First-principles data

Crystal	Case	Theory	Remark	Shortest F-Co distance from the solute [Å]	Voronoi volume of the F solute [Å³]
interstitial F at the coincidence interface of Si-terminated CoSi2(111) with Si-terminated 3C-SiC(111)	most stable site, one solute atom per 1.10 nm², matched at 9:13 surface cells, rotated by 13.9°, SiC strained by 1.5% and 1.5%	DFT (r2SCAN)	an idealized interface, with no sites tried inside the SiC	2.10	14.7